At the GGA-PBE level, HfVCoAl (F-43m) shows a volume per atom of 15 Å³/atom.
At the HSEsol level, NaLiMg3Te4 (P-43m) shows a volume per atom of 32 Å³/atom.